First-principles data

- orthorhombic Al(OH)<sub>3</sub> (space group P2<sub>1</sub>2<sub>1</sub>2<sub>1</sub>): an optimally tuned hybrid (PBE-based) theoretical E<sub>g</sub>^dir − E<sub>g</sub> (optimally tuned hybrid) 0.03 eV, tuned short-range exact-exchange mixing parameter 38.6 %, spread Ω of the Wannier function used in the optimal tuning 0.79 Å²